DFT results

F2 adsorbed on the clean Pt(111) surface, coverage 0.94 per nm², reacted: split into 2 × F (on Pt), 1 F-F bond opened | vdW-DF2 | shortest F(adsorbate)-Pt(surface) bond length: 2.00 Å